First-principles data

When RuO4 adsorbed on a full inhibitor layer of CF3COOH (bound by CF3COOH + OH* → C2O2F3* + H2O; 3.4 per nm²), less one molecule per cell, on amorphous SiO2 with 4.1 OH per nm² (1.45 nm² cell, gas at 10 Pa) is calculated with transition-state theory on ωB97M-V//r2SCAN+rVV10 (remark: not checked against measurements; one patch of a glass that a learned potential made; the slab has a lower form; with estimated vibrations), the base-10 logarithm of the equilibrium fractional coverage of the intact adsorbate at 250 °C, without reactions is -7.6.